Simulation summary

At the DFT-r2SCAN level, YPdGa (Pnma) shows a bulk elastic modulus of 103 GPa.

According to G0W0 from r2SCAN, with spin-orbit coupling where it matters, at 300 K, orthorhombic ZnSiN2 (Pna21) has a DOS mass of holes mdh from G0W0 quasiparticle bands of 3.17 m_0.

At the DFT-HSE06 level, indium sesquiselenide (In2Se3) (P-3m1) shows a calculated band gap of 0.62 eV. As measured, In2Se3 (phase not stated) has a band gap of 1.25 eV (298 K).

At the DFT-r2SCAN level, Zn2SiTe4 (I-42m) shows a r2SCAN Boltzmann-transport lattice thermal conductivity κl along the best-conducting direction at room temperature of 6.94 W/mK.

At the DFT-r2SCAN level, ZrAl4C4 (P-3m1) shows a calculated density of 3.86 g cm⁻³, a ΔE vs. competing phases of 18 meV per atom, an energy of cohesion of 6.01 eV per atom and a total density of states (TDOS) at EF of 0.14 per eV per atom.

At the r2SCANh level, CdAlSbTe (R3m) (no spin) shows an atomic volume of 32.9 Å3/atom.

According to Ziman's formula (on r2SCAN's electron-phonon coupling, with PBEsol's spin-orbit correction), Ca2Pt2Ge (C2/c) has a phonon-limited TCR at room temperature (r2SCAN, including any SOC correction) of 0.353 % per K.

At the phonons at Γ and the response to a field (r2SCAN+rVV10) level, chalcopyrite ZnSiAs2 (I-42d) shows an ε_static as supplied to AMSET of 12.5 and an effective PO phonon energy ħω_PO of 36 meV.

At the DFT-r2SCAN level, Ca2Al4Si5O18 (Cccm) shows a G of 50 GPa and a modulus of elasticity of 133 GPa.

At the DFT-r2SCAN level, MnCo7 (I4/mmm) shows a bulk elastic modulus of 190 GPa.

According to DFT-r2SCAN, Y5Ge3 (P63/mcm) has a λ⟨ω²⟩ (r2SCAN, with any SOC correction) of 72 meV² and an α²F-weighted log-average phonon energy from r2SCAN, including any correction for SOC of 13.3 meV.

At the Boltzmann equation in r2SCAN level, NaBaP (P-62m) shows a proportion of the phonon thermal conductivity due to interband tunnelling at room temperature in r2SCAN of 7.00 %, a ratio of maximum to minimum directional lattice thermal conductivity at room temperature from the Boltzmann transport equation with the r2SCAN functional of 1.38, a r2SCAN BTE phonon thermal conductivity κph in the direction of poorest heat conduction at room temperature of 1.81 W/mK, an average frequency-normalised phonon broadening at room temperature at the r2SCAN level of 2.5 % and an average κL at room temperature (BTE, r2SCAN) of 2.04 W/mK.

According to MPB, on r2SCAN with the gap of HSE06, Cd2Ge3O8 (P4332) has a shortest wavelength with anomalous dispersion in a waveguide of 690 nm.

At the G0W0 from r2SCAN, before the exciton level, calcium selenate (CaSeO4) (I41/a) shows a calculated fundamental gap from G0W0 without electron–hole interaction of 7.00 eV.

At the Boltzmann equation in r2SCAN level, CaF2 (Pnma) shows a fractional contribution of intermode tunnelling to κph at room temperature from the phonon Boltzmann equation in r2SCAN of 23.36 %, a ratio of maximum to minimum directional lattice thermal conductivity at room temperature from the Boltzmann transport equation with the r2SCAN functional of 1.07, a r2SCAN BTE phonon thermal conductivity κph in the direction of poorest heat conduction at room temperature of 2.72 W/mK, a mean phonon Γ/ω at room temperature (r2SCAN BTE) of 4.56 % and an isotropic average of the lattice thermal conductivity at room temperature at the r2SCAN level of 2.83 W/mK. As measured, CaF2 (phase not stated) has a thermal conductivity of 9.7 W/(m K) (298 K, undoped).

At the r2SCAN, harmonic level, spinel zinc indate shows a highest r2SCAN phonon frequency of 596 cm-1, a r2SCAN frequency of the softest cell-doubling mode (imaginary shown as negative) of 72 cm-1, an upper bound over lower bound of the lowest forbidden phonon frequency range (DFT-r2SCAN, 1 if there is none) of 1.1, a square root of the one-axis MSD of indium atoms at 0 K calculated with the r²SCAN functional of 0.0329 Å, a centroid of the In-projected phonon DOS calculated with r2SCAN of 180 cm-1 and an average force constant of the In atoms from the r2SCAN meta-GGA of 288 N/m.

At the r2SCAN+rVV10 level, Sc3BO6 (Cmc21) shows a calculated density of 4.01 g cm⁻³, a ΔE vs. competing phases of 50 meV per atom and an energy of cohesion of 7.15 eV per atom.

According to r2SCANh, BeCdGe2P4 (I-4) has a total magnetic moment per atom of 0.00 μB per atom.

At the DFT-r2SCAN level, SrGa2N2 (R-3m) shows a G of 87 GPa and a modulus of elasticity of 210 GPa.

According to HSE06+D3, tetradymite-type Sb2Te2Se (R-3m) has a total magnetic moment per atom of 0.00 μB per atom.

At the DFT-r2SCAN level, Zr3NiH (Cmcm) shows an atomic volume of 16.2 Å3/atom.

At the r2SCAN+rVV10 level, RbSb2Se4 (P-1) shows a total magnetic moment per atom of 0.00 μB per atom.

At the r2SCAN+U+rVV10 level, Li2Co3O6 (Cc) shows a bulk elastic modulus of 128 GPa.

According to DFT-PBEsol, Y2MgAg3 (P-3m1) has a phonon-limited resistivity along the most conductive direction at room temperature of 59.41 μΩ cm, a ratio of the largest to the smallest principal resistivity of 1.23, a resistivity due to phonon scattering at 77 K, calculated with Ziman's formula of 15.47 μΩ cm, a phonon-limited temperature coefficient of resistivity α (300 K) of 0.341 % per K, a Drude scattering time τ at room temperature of 6.2 fs and a Drude plasma frequency ωp from PBEsol of 3.39 eV.